Within r2SCAN+U+rVV10, manganese vanadium iodide (MnVI₄) (P2/m) is found to have a hole DOS mass mdh of 7.4 m_0, an effective density of states in the valence band at 300 K of 5e+20 cm⁻³ and a VB1–VB2 splitting in the spin channel of the VBM of 0.00 eV.
Within r2SCAN+rVV10, NH₄ScF₄ (Pnma) is found to have a hole DOS mass mdh of 14 m_0, an effective density of states in the valence band at 300 K of 1.3e+21 cm⁻³ and an energy offset between the first and second valence bands of 0.00 eV.
Within r2SCAN+U+rVV10, MnGeBr₄ (C2/m) is found to have a hole DOS mass mdh of 2.1 m_0, an effective density of states in the valence band at 300 K of 7.4e+19 cm⁻³ and a VB1–VB2 splitting in the spin channel of the VBM of 0.06 eV.
As2O3 (C2) was studied in r2SCAN+rVV10, where its hole DOS mass mdh equals 1.6 m_0, its effective density of states in the valence band at 300 K equals 5.1e+19 cm⁻³ and its energy offset between the first and second valence bands equals 1.46 eV.
Ge₅F₁₂ (P2₁/c) was studied in r2SCAN, where its hole DOS mass mdh equals 8.4 m_0, its effective density of states in the valence band at 300 K equals 6.1e+20 cm⁻³ and its energy offset between the first and second valence bands equals 0.00 eV.
Within r2SCAN+rVV10, NbS3 (P21/c) is found to have a hole DOS mass mdh of 5.5 m_0, an effective density of states in the valence band at 300 K of 3.2e+20 cm⁻³ and an energy offset between the first and second valence bands of 0.00 eV.
Within r2SCAN+rVV10, Ba(AsF₆)₂ (P-1) is found to have a hole DOS mass mdh of 22 m_0, an effective density of states in the valence band at 300 K of 2.7e+21 cm⁻³ and an energy offset between the first and second valence bands of 0.00 eV.
AsS₂ (C2/m) was studied in r2SCAN+rVV10, where its hole DOS mass mdh equals 1.2 m_0, its effective density of states in the valence band at 300 K equals 3.5e+19 cm⁻³ and its energy offset between the first and second valence bands equals 0.03 eV.
Within r2SCAN+rVV10, silver palladium bromide (AgPdBr₄) (C2/c) is found to have a hole DOS mass mdh of 1.6 m_0, an effective density of states in the valence band at 300 K of 5.3e+19 cm⁻³ and a VB1–VB2 splitting in the spin channel of the VBM of 0.04 eV.
C6H5O3PSn (Cc) was studied in r2SCAN+rVV10, where its hole DOS mass mdh equals 10 m_0, its effective density of states in the valence band at 300 K equals 7.9e+20 cm⁻³ and its energy offset between the first and second valence bands equals 0.00 eV.
ScAlTe3 (Ama2) was studied in r2SCAN+rVV10, where its hole DOS mass mdh equals 0.59 m_0, its effective density of states in the valence band at 300 K equals 1.1e+19 cm⁻³ and its energy offset between the first and second valence bands equals 0.27 eV.
CuBrCl₄ (C2/c) was studied in r2SCAN+rVV10, where its hole DOS mass mdh equals 5.3 m_0, its effective density of states in the valence band at 300 K equals 3.1e+20 cm⁻³ and its VB1–VB2 splitting in the spin channel of the VBM equals 0.00 eV.
Within r2SCAN+rVV10, MgAtBr (C2/m) is found to have a hole DOS mass mdh of 2.9 m_0, an effective density of states in the valence band at 300 K of 1.2e+20 cm⁻³ and an energy offset between the first and second valence bands of 0.33 eV.
Within r2SCAN+rVV10, yttrium vanadium selenide (YVSe₄) (P-1) is found to have a hole DOS mass mdh of 3.5 m_0, an effective density of states in the valence band at 300 K of 1.7e+20 cm⁻³ and an energy offset between the first and second valence bands of 0.03 eV.
PbS₂O₃ (Pbca) was studied in r2SCAN+rVV10, where its hole DOS mass mdh equals 9.4 m_0, its effective density of states in the valence band at 300 K equals 7.3e+20 cm⁻³ and its energy offset between the first and second valence bands equals 0.00 eV.
Within r2SCAN+rVV10, kermesite (Sb₂OS₂) is found to have a hole DOS mass mdh of 2.3 m_0, an effective density of states in the valence band at 300 K of 8.8e+19 cm⁻³ and an energy offset between the first and second valence bands of 0.18 eV.
Within r2SCAN+rVV10, pentahydroborite (CaB₂O(OH)₆·2H₂O) is found to have a hole DOS mass mdh of 11 m_0, an effective density of states in the valence band at 300 K of 9.7e+20 cm⁻³ and an energy offset between the first and second valence bands of 0.05 eV.
Within r2SCAN+rVV10, C₁₀H₈Cl₂Cu₂N₂ (P2₁/c) is found to have a hole DOS mass mdh of 13 m_0, an effective density of states in the valence band at 300 K of 1.1e+21 cm⁻³ and an energy offset between the first and second valence bands of 0.00 eV.
manganese fluoride (MnF₄) (Cmce) was studied in r2SCAN+U+rVV10, where its hole DOS mass mdh equals 8.0 m_0, its effective density of states in the valence band at 300 K equals 5.6e+20 cm⁻³ and its VB1–VB2 splitting in the spin channel of the VBM equals 0.28 eV.
Within r2SCAN+rVV10, CsH₂F (Pmmn) is found to have a hole DOS mass mdh of 8.1 m_0, an effective density of states in the valence band at 300 K of 5.7e+20 cm⁻³ and an energy offset between the first and second valence bands of 0.00 eV.
Within r2SCAN+rVV10, K(NH₃)₂I (C2/c) is found to have a hole DOS mass mdh of 6.4 m_0, an effective density of states in the valence band at 300 K of 4.1e+20 cm⁻³ and an energy offset between the first and second valence bands of 0.03 eV.
copper tin telluride (Cu₂SnTe₂) (C2/c) was studied in r2SCAN+rVV10, where its hole DOS mass mdh equals 0.33 m_0, its effective density of states in the valence band at 300 K equals 4.8e+18 cm⁻³ and its energy offset between the first and second valence bands equals 0.36 eV.
plutonium tin fluoride (PuSn₂F₈) (C2/m) was studied in r2SCAN+rVV10, where its hole DOS mass mdh equals 1.3 m_0, its effective density of states in the valence band at 300 K equals 3.6e+19 cm⁻³, its VB1–VB2 splitting in the spin channel of the VBM equals 0.61 eV and its separation of the valence-band edges of the two spin channels equals 0.10 eV.
Within r2SCAN+rVV10, Hf(SO₄)₂·4H₂O (Fddd) is found to have a hole DOS mass mdh of 8.6 m_0, an effective density of states in the valence band at 300 K of 6.3e+20 cm⁻³ and an energy offset between the first and second valence bands of 0.00 eV.